crystal & space group & case & theory & remark & enthalpy of formation [eV per atom] & observed \\
\hline
ScMnFeB2 & No. 119 & - & DFT (r2SCAN) & doubtful: it includes the strain energy of another functional's geometry & -0.46 & - \\
TaV3Mn2Os2 & I4mm & - & DFT (r2SCAN) & - & -0.23 & - \\
Zn2Hg3Se2Te3 & No. 8 & - & DFT (PBEsol) & - & -0.30 & - \\
CsK3Ac4Cl16 & No. 166 & - & hybrid DFT (HSE06) & - & -2.45 & - \\
PtPdV6Ge4 & No. 6 & - & hybrid DFT (HSE06) & doubtful: it includes the strain energy of another functional's geometry & -0.39 & - \\
Hf2ZrSe4Te2 & No. 8 & atomically thin sheet, 1 ML & DFT (LDA) & doubtful: it includes the strain energy of another functional's geometry & -1.11 & - \\
tin(IV) oxide (SnO2) & No. 180 & - & hybrid DFT (HSE06) & - & -1.32 & SnO2 (tetragonal, P42/mnm): formation enthalpy -580.7 kJ/mol, or -2.006 eV/atom (298 K) \\
InGaSeTe & No. 156 & atomically thin sheet, 1 ML & PBEsol+D3 & doubtful: it includes the strain energy of another functional's geometry & -0.28 & - \\
TiMo2S6 & Cm & sheet, 1 layer & HSE06+D3(BJ) & doubtful: it includes the strain energy of another functional's geometry & -0.99 & - \\
Al3B5N5P3 & No. 8 & - & PET-MAD-S 1.6+D3(BJ) (machine-learned potential) & - & -0.66 & - \\
MgSc2O & No. 160 & - & DFT (LDA) & doubtful: it includes the strain energy of another functional's geometry & -1.68 & - \\
CsHSe & No. 11 & - & r2SCAN+SOC & doubtful: it includes the strain energy of another functional's geometry & -0.85 & CsHSe (Pm-3m): formation enthalpy -36.7 kcal/mol (298 K) \\